First-principles data

compound  symmetry  theory  static permittivity εs in the screened Coulomb potential of a point charge
AlK3Te3  P2_1/c, monoclinic  r2SCAN+rVV10  7.2
WYN3  C2/c, monoclinic  DFT (r2SCAN)  14.9
MoLuN3  C2/c, monoclinic  DFT (r2SCAN)  17.0
monoclinic WO3  P21/c  DFT (r2SCAN)  44.0
magnesium ditelluride (MgTe2)  Pnnm, orthorhombic  r2SCAN+rVV10  12.1
MgCa4Te2Se3  Imm2, orthorhombic  DFT (r2SCAN)  14.1
Zn5S3F4  P2_12_12, orthorhombic  r2SCAN+rVV10  8.8
As2Se2S  C2/m, monoclinic  r2SCAN+D4  42.6
ordered Sn0.025Ge0.625Si0.35  P-4, tetragonal  DFT (r2SCAN)  14.5
Lu2O2S  P-3m1  r2SCAN+rVV10  13.0
ordered Mg0.5Hg0.5Ge0.5Si0.5As0.5P1.5  P1, triclinic  DFT (r2SCAN)  13.9
Mg2Ca7Te4Se5  Imm2, orthorhombic  DFT (r2SCAN)  14.7
ZrRaS3  Pnma, orthorhombic  r2SCAN+rVV10  77.2
cadmium cyanamide (CdCN2)  R-3m, rhombohedral  DFT (r2SCAN)  10.4
magnesium thiogallate (MgGa2S4)  Pnma, orthorhombic  r2SCAN+rVV10  12.0
BiSb3S6  P2_1/m, monoclinic  r2SCAN+rVV10  89.5
chalcopyrite Ga2AsP  I-42d  DFT (r2SCAN)  12.4
LiMgGaTe3  I-42d  r2SCAN+rVV10  8.3